Simulation summary

PET-OMAD-S (machine-learned potential) run on PdAuCu2Sn2 (Fmm2) finished: atomic volume = 17.0 Å^3/atom
BLYP run on MnCoNi2 (Pmmm) finished: DOS within ~0.2 eV of EF = 0.933 states/eV per atom, avg. Fermi velocity vF = 2.669 10⁵ m/s, spin polarization ratio near the Fermi energy = -24.24 %, maximum atom-resolved spin moment = 3.201 μB
HSE06@PBE run on silicon diselenide (SiSe2) (Ibam), -0.75% biaxial strain in the (100) plane finished: calculated minimum direct energy gap = 2.650 eV
AM05 run on IrFe2Pt (P4/mmm) finished: magnetic moment per atom = 0.00 μB per atom
PET-OMAD-S+D3(BJ) (machine-learned potential) run on PdPtSe2S2, isolated sheet, +2.25% uniaxial strain along a shortest lattice vector, other dimensions held finished: strain energy per atom = 4.651 meV atom⁻¹, σ2D (uniaxial, tensile positive) = 1.285 N/m
PBE0@PBE run on GaAlSb2 (R3m), +3.38% shear strain between [1-100] and [11-20] finished: calculated band-gap energy = 1.36 eV
DFT-PBEsol run on V4Co3Ni5Sn4 (P-43m) (remark: doubtful) finished: magnetic moment per atom = 0.03 μB per atom
PET-OMat-S+D3(BJ) (machine-learned potential) run on HfZr3O8 (Amm2), -1.5% biaxial strain in the (001) plane finished: atomic volume = 11.0 Å^3/atom
PBE+D3(BJ) run on Pb2Zn3P2O2 (I4/mmm), -3.6% uniaxial strain along [100] finished: calculated band-gap energy = 0.00 eV
DFT-PBE run on Pb2ZrHfO6 (R3m), -0.8% uniaxial strain along [0001] finished: calculated minimum direct energy gap = 3.040 eV
SCAN run on ZrMoN2 (P-3m1), +2% uniaxial strain along [0001] finished: DOS within ~0.2 eV of EF = 0.267 states/eV per atom
DFT-PBE run on PbSnSTe (Pmm2), +1.5% biaxial strain in the (001) plane finished: atomic volume = 32.5 Å^3/atom
GFN1-xTB (tight binding) run on In7P5As2 (R3m), -1.2% uniaxial strain along [0001] finished: atomic volume = 26.8 Å^3/atom
DFT-PBE run on WTeO6 (P21/c) finished: formation energy = -1.27 eV per atom
DFT (r2SCAN) run on hcp Ir (P63/mmc) finished: DOS within ~0.2 eV of EF = 1.167 states/eV per atom, avg. Fermi velocity vF = 5.530 10⁵ m/s
DFT-PBE run on Hf4ZrC5 (R-3m), +2% biaxial strain in the (0001) plane finished: atomic volume = 13.0 Å^3/atom